Computed values

| compound | space group | system | theory | remark | result |
|---|---|---|---|---|---|
| Sc2HfNiCu2Al3 | Amm2 | - | DFT-PBEsol | - | density of states within about 0.2 eV of the Fermi level 0.505 states/eV per atom; shear modulus (Hill average) 58.41 GPa; Young's modulus (Hill average) 150.8 GPa; Poisson's ratio (Hill average) 0.291; longitudinal speed of sound in a polycrystal 5.638 km/s; transverse speed of sound in a polycrystal 3.059 km/s |
| Nb2WSi2 | P4/mbm | - | rVV10 | - | density of states within about 0.2 eV of the Fermi level 0.567 states/eV per atom |
| TiTa5W6 | Immm | (001) surface, 20.3 Å film | vdW-DF2 | - | density of states within about 0.2 eV of the Fermi level 0.925 states/eV per atom |
| CaCo<sub>2</sub>SiP | No. 107 | - | hybrid DFT (HSE06) | - | density of states within about 0.2 eV of the Fermi level 0.220 states/eV per atom |
| Nb<sub>2</sub>Co<sub>7</sub>(001) surface | No. 12 | 17.5 Å film | hybrid DFT (HSE06) | doubtful: the cells may be in different spin or electronic states, so their differences needn't come from the stated change | density of states within about 0.2 eV of the Fermi level 0.336 states/eV per atom; spin polarisation near the Fermi level 22.20 % |
| NbRu<sub>5</sub>Al<sub>4</sub>(110) surface | No. 123 | 8.6 Å film | r2SCAN+SOC | - | density of states within about 0.2 eV of the Fermi level 0.742 states/eV per atom |
| Sc<sub>2</sub>ZrN<sub>3</sub> | No. 164 | - | HSE12s | - | density of states within about 0.2 eV of the Fermi level 0.139 states/eV per atom |
| PdCu2Sn4 | R-3m | (10-11) surface, 11.0 Å film | DFT (LDA) | - | density of states within about 0.2 eV of the Fermi level 0.411 states/eV per atom |
| Sc<sub>4</sub>RhNi<sub>2</sub> | No. 166 | - | DFT (r2SCAN) | - | density of states within about 0.2 eV of the Fermi level 0.512 states/eV per atom |
| TiPdIn(10-10) surface | No. 189 | 17.6 Å film | DFT-PBEsol | - | density of states within about 0.2 eV of the Fermi level 0.832 states/eV per atom; spin polarisation near the Fermi level 0.89 %; largest spin moment on one atom 0.626 μB |
| K<sub>2</sub>Pd<sub>2</sub>CoS<sub>4</sub> | No. 69 | - | DFT (LDA) | - | density of states within about 0.2 eV of the Fermi level 0.411 states/eV per atom; spin polarisation near the Fermi level -99.52 %; largest spin moment on one atom 0.892 μB |
| Ti<sub>5</sub>Ir<sub>6</sub>Zn(001) surface | No. 71 | 6.2 Å film | HSE12s | - | density of states within about 0.2 eV of the Fermi level 0.756 states/eV per atom |
| half-Heusler MgPdSb | F-43m | (110) surface, 19.9 Å film | vdW-DF2 | - | density of states within about 0.2 eV of the Fermi level 0.453 states/eV per atom |
| Ba<sub>2</sub>SrZn<sub>2</sub>Ga<sub>2</sub>(11-20) surface | No. 166 | 6.7 Å film | DFT-PBEsol | - | density of states within about 0.2 eV of the Fermi level 0.814 states/eV per atom |
| LaGeI | No. 164 | 2D sheet, 1 layer | HSE06+D3(BJ) | doubtful | density of states within about 0.2 eV of the Fermi level 0.259 states/eV per atom |
| Ti8Zn | I4/mmm | - | BEEF-vdW | - | density of states within about 0.2 eV of the Fermi level 1.339 states/eV per atom |
| MoFe<sub>4</sub>(001) surface | No. 139 | 14.5 Å film | TASK | doubtful | density of states within about 0.2 eV of the Fermi level 0.647 states/eV per atom; spin polarisation near the Fermi level -34.76 %; largest spin moment on one atom 3.314 μB |
| BaPtPdIn<sub>2</sub>(100) surface | No. 129 | 9.5 Å film | DFT (r2SCAN) | doubtful: the cells may differ in a second way, such as a distortion that only some of them made, so their differences needn't come from the stated change | density of states within about 0.2 eV of the Fermi level 0.520 states/eV per atom |
| Au<sub>2</sub>CuZn<sub>4</sub>(0001) surface | No. 166 | 13.6 Å film | HSEsol | - | density of states within about 0.2 eV of the Fermi level 0.218 states/eV per atom |
| Ru<sub>4</sub>RhAl<sub>5</sub> | - | (110) slab, about 9 Å thick ({310} on the underlying cubic axes), with Pt for the outermost Al | vdW-DF3-opt1 | - | density of states within about 0.2 eV of the Fermi level 1.020 states/eV per atom |
| BaBi<sub>3</sub>(311) surface | No. 221 | 6.1 Å film | HSE12s | - | density of states within about 0.2 eV of the Fermi level 0.335 states/eV per atom |
| KTiS<sub>2</sub>(11-20) surface | No. 160 | 3.5 Å film | r2SCAN+D3(BJ) | doubtful: the cell's symmetry or starting geometry may have kept it from a lower structure | density of states within about 0.2 eV of the Fermi level 1.239 states/eV per atom |
| BaPdZn<sub>2</sub>(11-20) surface | No. 160 | 4.4 Å film | hybrid DFT (HSE06) | - | density of states within about 0.2 eV of the Fermi level 0.544 states/eV per atom |
| AuAgIn<sub>4</sub>(101) surface | No. 123 | 3.8 Å film | DFT (LDA) | - | density of states within about 0.2 eV of the Fermi level 0.413 states/eV per atom |
| TaGe(001) surface | No. 198 | 10.2 Å film | hybrid DFT (HSE06) | - | density of states within about 0.2 eV of the Fermi level 0.270 states/eV per atom |
| La<sub>6</sub>PSb<sub>5</sub>(010) surface | No. 12 | 13.5 Å film | DFT (LDA) | - | density of states within about 0.2 eV of the Fermi level 0.341 states/eV per atom |
| ScZr<sub>2</sub>P(001) surface | No. 63 | 12.5 Å film | DFT (r2SCAN) | - | density of states within about 0.2 eV of the Fermi level 0.903 states/eV per atom |
| Ru<sub>3</sub>Ir(10-10) surface | No. 194 | 9.3 Å film | DFT-PBEsol | doubtful | density of states within about 0.2 eV of the Fermi level 1.391 states/eV per atom |
| Y<sub>4</sub>PdZn<sub>2</sub>Al | - | (10-10) slab, about 7 Å thick ({211} on the underlying cubic axes), with Sn for the outermost Al | vdW-DF2 | - | density of states within about 0.2 eV of the Fermi level 0.879 states/eV per atom |
| Ca<sub>2</sub>RhN<sub>2</sub> | No. 139 | - | optB88-vdW | - | density of states within about 0.2 eV of the Fermi level 0.733 states/eV per atom; shear modulus (Hill average) 47.84 GPa; Young's modulus (Hill average) 121.9 GPa; elastic constant C11 118.5 GPa; elastic constant C12 62.54 GPa; elastic constant C13 61.71 GPa |
| SrCuCrAs2 | I-4m2 | - | DFT-PBEsol | - | density of states within about 0.2 eV of the Fermi level 0.478 states/eV per atom; spin polarisation near the Fermi level 83.78 %; shear modulus (Hill average) 28.23 GPa; Young's modulus (Hill average) 73.81 GPa; elastic constant C11 120.9 GPa; elastic constant C12 35.61 GPa |
| indium monoselenide | - | (001) slab, about 9 Å thick, with Pb for the outermost In | DFT (r2SCAN) | - | density of states within about 0.2 eV of the Fermi level 0.262 states/eV per atom |